DFT results

Formula; Space group; Case; Theory; Result
CsKCdSe2; P-4m2; on the lattice of CsKMgSe2; PBEsol; "elastic modulus C33 54.98 GPa; elastic modulus C44 6.67 GPa; Poisson's ratio (Voigt–Reuss–Hill average) 0.358; v_L (polycrystal) 3.063 km s⁻¹; transverse acoustic velocity v_T in polycrystalline form 1.441 km s⁻¹; Debye characteristic temperature from elastic data 149.9 K"
BaK₂S₂; P3̄m1; -; PBEsol; "elastic modulus C33 34.87 GPa; elastic modulus C44 17.12 GPa; Poisson's ratio (Voigt–Reuss–Hill average) 0.288; v_L (polycrystal) 4.006 km s⁻¹"
wurtzite SiGe; P63mc; -; PBEsol; "elastic modulus C33 189.9 GPa; elastic modulus C44 44.05 GPa; Poisson's ratio (Voigt–Reuss–Hill average) 0.222; empirically predicted hardness H_V 8.446 GPa; v_L (polycrystal) 6.332 km s⁻¹; transverse acoustic velocity v_T in polycrystalline form 3.785 km s⁻¹"
GeHfN₂; R3̄m; -; PBE; "elastic modulus C33 329.0 GPa; elastic modulus C44 71.59 GPa; Poisson's ratio (Voigt–Reuss–Hill average) 0.246; v_L (polycrystal) 5.673 km s⁻¹; transverse acoustic velocity v_T in polycrystalline form 3.293 km s⁻¹; Debye characteristic temperature from elastic data 463.2 K"
BaSr2Ti3O9; P-3m1; -; PBEsol; "elastic modulus C33 340.0 GPa; elastic modulus C44 114.5 GPa; Poisson's ratio (Voigt–Reuss–Hill average) 0.239; v_L (polycrystal) 7.837 km s⁻¹; transverse acoustic velocity v_T in polycrystalline form 4.591 km s⁻¹; Debye characteristic temperature from elastic data 661.4 K"
Ge2Si; P3m1; -; PBE; "elastic modulus C33 155.8 GPa; elastic modulus C44 48.05 GPa; Poisson's ratio (Voigt–Reuss–Hill average) 0.195; empirically predicted hardness H_V 8.024 GPa; v_L (polycrystal) 5.736 km s⁻¹; transverse acoustic velocity v_T in polycrystalline form 3.532 km s⁻¹"
NaMgSb; P4/nmm; -; PBE; "elastic modulus C33 50.42 GPa; elastic modulus C44 13.07 GPa; Poisson's ratio (Voigt–Reuss–Hill average) 0.260; v_L (polycrystal) 3.784 km s⁻¹; transverse acoustic velocity v_T in polycrystalline form 2.157 km s⁻¹; Debye characteristic temperature from elastic data 235.5 K"
2H-tungsten disulfide; -; -; LDA; "elastic modulus C33 66.32 GPa; elastic modulus C44 27.63 GPa; Poisson's ratio (Voigt–Reuss–Hill average) 0.188"
1T-zirconium diselenide; P3̄m1; at the lattice parameters of SnSe₂; PBE+D3(BJ); "elastic modulus C33 39.58 GPa; elastic modulus C44 13.56 GPa; Poisson's ratio (Voigt–Reuss–Hill average) 0.183"
SnGe2Te3; P3m1; -; PBEsol; "elastic modulus C33 53.03 GPa; elastic modulus C44 42.32 GPa; Poisson's ratio (Voigt–Reuss–Hill average) 0.203; v_L (polycrystal) 3.599 km s⁻¹; transverse acoustic velocity v_T in polycrystalline form 2.197 km s⁻¹; Debye characteristic temperature from elastic data 238.8 K"
ordered Sr₂AlTa₀.₅Nb₀.₅O₆; I4/mmm; -; PBE; "elastic modulus C33 259.8 GPa; elastic modulus C44 107.4 GPa"
ordered CuCd₀.₅Zn₀.₅O₂; P4/mmm; -; r2SCAN; "elastic modulus C33 217.6 GPa; elastic modulus C44 57.50 GPa; Poisson's ratio (Voigt–Reuss–Hill average) 0.385; v_L (polycrystal) 5.691 km s⁻¹; transverse acoustic velocity v_T in polycrystalline form 2.460 km s⁻¹; Debye characteristic temperature from elastic data 378.4 K"